LAK on r2SCAN geometries run on Zn2SnO4 (P4122) with 6.25% of the Sn atoms replaced by Si (7.7×10²⁰ cm⁻³), neutral dopants in a periodic supercell, undoped r2SCAN lattice parameters, without SOC (remark: the same calculation in HSE06 missed its lab check; other states lie between the host-like edges) finished: calculated Eg(doped) − Eg(undoped), taken between host-like band edges = -0.009 eV
TASK on r2SCAN geometries run on rutile GeO2 (P42/mnm) with Zr at 6.25% of the Ge positions and a dopant density of 2.2 × 10²¹ /cm³, neutral dopants in a periodic supercell, undoped r2SCAN lattice parameters, without SOC (remark: the same calculation in HSE06 missed its lab check) finished: calculated Eg(doped) − Eg(undoped), taken between host-like band edges = 0.340 eV